Simulation summary

| formula | symmetry | system | method | result |
|---|---|---|---|---|
| GaAl3P2As2 | Pmm2 | at 3 GPa | r2SCAN50 | calculated Eg^dir 4.127 eV |
| AlInSc2N4 | R-3m | - | DFT-PBEsol | static dielectric constant 36.6 |
| Cu2PtTi | P4/mmm | - | DFT (r2SCAN) | mass per unit volume 11.24 g/cm³; mean nearest-neighbour (NN) spacing 2.617 Å; lattice constant a 3.701 Å; c-axis length 3.993 Å; mean bond length between the Cu site and its 12 nearest neighbours 2.687 Å |
| InB2N3 | P3m1 | - | DFT (r2SCAN) | formation energy per atom -0.15 eV/atom |
| Zr2Fe | Cmcm | - | OFR2 | density of states within about 0.2 eV of the Fermi energy 0.834 states/eV per atom; spin polarisation of the electronic states near the Fermi level 16.55 %; highest spin moment of any atom 0.841 Bohr magnetons |
| InZnMg | F-43m | - | DFT (LDA) | formation energy per atom -0.09 eV/atom |
| Na2Ag2TiS4 | C222 | - | DFT (r2SCAN) | mean atomic volume 23.9 Å3/atom |
| Ni2Ta | Fd-3m | - | HSEsol | density of states within about 0.2 eV of the Fermi energy 1.190 states/eV per atom |